HSE06+D3(BJ) run on Hf3Ti2Se9Te (P3m1), -4.5% strain along the [11-20] axis, no transverse cell relaxation (remark: doubtful: the average over energy may be far from the value at the Fermi level itself, and can even change the other way) finished: average DOS within approximately ±0.4 eV of the Fermi level = 0.137 states/eV per atom
WC run on SrInCuS2Se (Cmcm) (remark: doubtful: it includes the strain energy of another functional's geometry) finished: formation energy per atom = -1.0 eV per atom
DFT (PBEsol) run on Pt4Ni3Sn (I4/mmm), magnetic ordering: ferromagnetic finished: average DOS within approximately ±0.4 eV of the Fermi level = 1.202 states/eV per atom, spin polarisation near the Fermi level = -31.31 %, largest on-site spin moment = 0.571 Bohr magnetons, modulus of rigidity (Hill average) = 77.22 GPa, VRH-averaged elastic modulus E = 208.7 GPa, stiffness matrix element C11 = 321.7 GPa
r2SCAN meta-GGA run on GdLa3O (P4/mmm) finished: stiffness matrix element C33 = 76.38 GPa, stiffness matrix element C44 = 38.14 GPa, largest on-site spin moment = 8.019 Bohr magnetons, Poisson's ratio from the Hill-averaged bulk and shear moduli = 0.262, aggregate compressional wave velocity V_P = 3.475 km/s, S-wave velocity of the polycrystalline material = 1.975 km/s
HSE06+BSE run on chlorothiazide (C7H6ClN3O4S2) (P1) finished: ground-state direct-exciton binding energy = 1.579 eV, lowest dipole-allowed exciton energy = 3.199 eV, 589 nm refractive index with excitonic contributions included = 1.935
r²SCAN+D3(BJ) run on SiH4 (C2/c) finished: absorption edge at α = 10 μm⁻¹ = 7.223 eV, R(589 nm) = 5.795 %, optical constant n at 589 nm = 1.634, Im(ñ) at 589 nm = 0.000, optical constant n at 193 nm = 2.089, Im(ñ) at 193 nm = 0.000
DFT (PBEsol) run on WC-type VC finished: stiffness matrix element C12 = 174.4 GPa, stiffness matrix element C13 = 158.1 GPa, stiffness matrix element C33 = 706.1 GPa, stiffness matrix element C44 = 119.2 GPa, largest on-site spin moment = 0.420 Bohr magnetons, Poisson's ratio from the Hill-averaged bulk and shear moduli = 0.278 [experimental value: VC (cubic, Fm-3m): Poisson's ratio 0.22]
r2SCAN meta-GGA run on Al4N2AsBi (P3m1), at 10 GPa finished: volume per atom = 15 Å3/atom
r2SCAN meta-GGA run on AgCuHgGeSe4 (Ama2) finished: volume per atom = 25 Å3/atom
mBEEF run on Mg2PdAl (P4/mmm), -1.2% uniaxial deformation along [100] finished: calculated band gap = 0.0 eV
SOGGA11-X run on PdS2I6 (P-1) finished: calculated minimum direct energy gap = 3.273 eV
DFT (PBEsol) run on VMn2Si (P4/mmm), -1.5% biaxial strain in the (001) plane finished: lattice strain Δd/d_0 of the (001) planes = 1.325 %